DFT results

Within WC, Pt3Zn2Al (P4/mmm) (remark: doubtful: the k-mesh, or the interpolation on it, may be too coarse) is found to have a density of states within about 0.2 eV of the Fermi level of 0.235 states/eV per atom.
CoAgCu2 (Pmm2) (uniaxial strain ∥ [001]: +1.6%, transverse dimensions constant) was studied in AM05, where its density of states within about 0.2 eV of the Fermi level equals 0.895 states/eV per atom, its mean Fermi velocity equals 2.908 10⁵ m/s, its spin polarisation near the Fermi level equals -62.48 %, its largest spin moment on one atom equals 1.540 μB, its energy relative to the unstrained cell equals 1.908 meV/atom and its uniaxial stress, positive in tension equals 3.176 GPa.
Within LDA, a freestanding sheet of TaSe2 (at the lattice parameters of VSe2) is found to have a density of states within about 0.2 eV of the Fermi level of 0.564 states/eV per atom.
Within r2SCAN, V2HfTa2C5 (Immm) ((010) in-plane biaxial strain of +1.6%) (remark: doubtful: the k-mesh, or the interpolation on it, may be too coarse) is found to have a density of states within about 0.2 eV of the Fermi level of 0.371 states/eV per atom.
β′-AgMg was studied in PBE, where its density of states within about 0.2 eV of the Fermi level equals 0.288 states/eV per atom, its mean Fermi velocity equals 12.63 10⁵ m/s, its shear modulus (Hill average) equals 28.72 GPa, its Young's modulus (Hill average) equals 74.97 GPa, its elastic constant C11 equals 81.19 GPa and its elastic constant C12 equals 55.60 GPa. In the lab, AgMg (Pm-3m) shows a C11 of 85 GPa and a C12 of 57.65 GPa (beta', single crystal, 200 K).
Within r2SCAN, Zr2N (P42/mnm) (at 4 GPa) is found to have a density of states within about 0.2 eV of the Fermi level of 0.456 states/eV per atom.
HfSe2 (P-3m1) (at the lattice parameters of HfS2) was studied in PBE+D3(BJ), where its density of states within about 0.2 eV of the Fermi level equals 0.114 states/eV per atom.
Pb2NBr (R-3m) was studied in BLYP, where its density of states within about 0.2 eV of the Fermi level equals 0.107 states/eV per atom.
Within PBE, Lu3Pt2CoBi3 (Imm2) is found to have a density of states within about 0.2 eV of the Fermi level of 0.541 states/eV per atom.
Cr4AlGeC2 (P-6m2) was studied in LAK, where its density of states within about 0.2 eV of the Fermi level equals 0.752 states/eV per atom.
Within r2SCAN, Hf3NiSi4 (Pm) ((010) in-plane biaxial strain of +2.25%) is found to have a density of states within about 0.2 eV of the Fermi level of 0.493 states/eV per atom.
Fe3Pt2Ni3 (P4mm) was studied in r2SCAN, where its density of states within about 0.2 eV of the Fermi level equals 0.619 states/eV per atom, its spin polarisation near the Fermi level equals -54.30 % and its largest spin moment on one atom equals 3.097 μB.
ordered PbSi0.5Ge1.5 (Cm) was studied in revPBE, where its density of states within about 0.2 eV of the Fermi level equals 0.103 states/eV per atom.
Ta2TiVC4 (C2/m) (ε_[010] = -2.4%, uniaxial) was studied in PBE, where its density of states within about 0.2 eV of the Fermi level equals 0.409 states/eV per atom, its energy relative to the unstrained cell equals 9.575 meV/atom and its uniaxial stress, positive in tension equals -12.58 GPa.
Within PBEsol, ordered Ba0.5Sr0.5NbO3 (P4/mmm) (at 10 GPa) is found to have a density of states within about 0.2 eV of the Fermi level of 0.233 states/eV per atom.
ordered In0.5Ga0.5P0.5Sb0.5 (R3m) (uniaxial strain ∥ [0001]: -2.4%, transverse dimensions constant) was studied in PBE, where its density of states within about 0.2 eV of the Fermi level equals 0.139 states/eV per atom.
Within PBE, Hf3Cu4Ge2 (P-62m) (+3.6% uniaxial strain along [11-20], other dimensions held) is found to have a density of states within about 0.2 eV of the Fermi level of 0.373 states/eV per atom.
Within PBE, Cu3Ag3Sn2 (P4mm) (-4.5% biaxial (001) strain at constant perpendicular cell length) is found to have a density of states within about 0.2 eV of the Fermi level of 0.278 states/eV per atom, an energy relative to the unstrained cell of 47.02 meV/atom and a mean in-plane stress, positive in tension of -10.79 GPa.
Within PBEsol, PdIrGe (P63/mmc) is found to have a density of states within about 0.2 eV of the Fermi level of 0.542 states/eV per atom.
Within SCAN, Sr2HfRuO6 (P4/mmm) (at 2 GPa) (remark: doubtful) is found to have a density of states within about 0.2 eV of the Fermi level of 0.457 states/eV per atom, a spin polarisation near the Fermi level of 4.16 % and a largest spin moment on one atom of 0.110 μB.
PbGe3 (P3m1) was studied in r2SCAN+SOC, where its density of states within about 0.2 eV of the Fermi level equals 0.136 states/eV per atom.
Within PBEsol, Cs4Si3Te3 (Fmm2) is found to have a density of states within about 0.2 eV of the Fermi level of 0.300 states/eV per atom.
Within LDA, WMoRu5Ir (Amm2) (+2.4% shear strain between [100] and [001]) is found to have a density of states within about 0.2 eV of the Fermi level of 0.865 states/eV per atom, an energy relative to the unstrained cell of 5.068 meV/atom and a shear stress of 4.852 GPa.
Ti (Fm-3m) was studied in PBE, where its density of states within about 0.2 eV of the Fermi level equals 1.727 states/eV per atom, its mean Fermi velocity equals 3.358 10⁵ m/s, its shear modulus (Hill average) equals 37.17 GPa, its Young's modulus (Hill average) equals 100.2 GPa, its elastic constant C11 equals 134.2 GPa and its elastic constant C12 equals 97.71 GPa. As measured, Ti (P63/mmc) has a shear modulus of 43.8 GPa (293 K). As measured, Ti (hcp, P63/mmc) has a Young's modulus of 110 GPa.
Within revPBE, LaZn (Pm-3m) is found to have a density of states within about 0.2 eV of the Fermi level of 0.954 states/eV per atom, a mean Fermi velocity of 4.494 10⁵ m/s, a Drude plasma energy (mean over directions) of 5.178 eV and a resistivity times mean free path, ρλ (mean over directions) of 10.79 10⁻¹⁶ Ω m².
Within PBEsol, RbNdTe2 (R-3m) is found to have a density of states within about 0.2 eV of the Fermi level of 1.678 states/eV per atom, a mean Fermi velocity of 0.532 10⁵ m/s, a spin polarisation near the Fermi level of 99.74 % and a largest spin moment on one atom of 2.987 μB.
Within BLYP, Ag3CuNi2Sn2 (P-4m2) (+1.6% biaxial (001) strain at constant perpendicular cell length) (remark: doubtful: it relaxed to a cell whose proportions differ from the given one's by over 8%) is found to have a density of states within about 0.2 eV of the Fermi level of 0.573 states/eV per atom, an energy relative to the unstrained cell of 5.109 meV/atom and a mean in-plane stress, positive in tension of 2.719 GPa.
ordered MnGeSe1.5Te0.5 (Pm) (ε_[100] = -1.6%, uniaxial) was studied in LDA, where its density of states within about 0.2 eV of the Fermi level equals 0.354 states/eV per atom, its spin polarisation near the Fermi level equals -10.92 % and its largest spin moment on one atom equals 4.096 μB.
Within WC, TiTaC2 (Pmmn) (applied [001]–[100] shear of +1.5%) is found to have a density of states within about 0.2 eV of the Fermi level of 0.305 states/eV per atom.
ZrTi2Si2Ge (Cmmm) (at 15 GPa) was studied in PBE, where its density of states within about 0.2 eV of the Fermi level equals 0.497 states/eV per atom.
Within r2SCAN, Pd4Se (P-421c) (at the lattice parameters of Pd4S) is found to have a density of states within about 0.2 eV of the Fermi level of 0.412 states/eV per atom.
Within PW91, ordered MnS0.5Te0.5 (P3m1) (remark: not the ground state) is found to have a density of states within about 0.2 eV of the Fermi level of 0.663 states/eV per atom, a mean Fermi velocity of 1.595 10⁵ m/s, a spin polarisation near the Fermi level of -58.47 % and a largest spin moment on one atom of 4.224 μB.